Simulation summary

| Compound | Symmetry | System | Functional | Remark | Average vF [10⁵ m/s] |
|---|---|---|---|---|---|
| NbTiSi2 | Cmmm | - | DFT (PBEsol) | doubtful | 4.145 |
| CuGaOSe | P3m1 | - | SCAN | doubtful | 3.493 |
| Sn | Pm3̄m, #221 | at 0.5 GPa | RPBE | doubtful | 13.00 |
| intermetallic RuCu₂ | Fm3̄m, #225 | - | LAK | doubtful | 3.347 |